Calculated properties

A Zn atom (bonded to 4 O; 3.63 Å from the defect) at an O vacancy holding one H (charge +1; as H on metal; the missing O was bonded to 1 In, 1 Ga and 1 Zn; nearest metals Ga at 1.5 Å, Zn at 2.4 Å, In at 3.3 Å, Zn at 3.4 Å and Zn at 3.4 Å) in reduced-density amorphous InGaZnO4 (ρ = 5.24 g cm⁻³) was studied in LAK on r²SCAN geometries (remark: such values missed their lab check; a learned potential made the glass), where its ⁶⁷Zn quadrupole coupling constant (C_Q) equals 39.8 MHz.